Calculated properties

compound, space group, case, theory, result
hexagonal AuYSi(11-20) slab, "P6_3mc, #186", film 10.6 angstroms in thickness, r2SCAN+D3(BJ)-ATM+SOC, DOS near EF (about ±0.2 eV) 0.296 states/eV per atom
orthorhombic SnHgLa4Ag2, "Pmmm, #47", "As replacing Sn (As_Sn), 1 of 4 replaced", SevenNet-l3i5 (machine-learned potential), substitutional energy -0.95 eV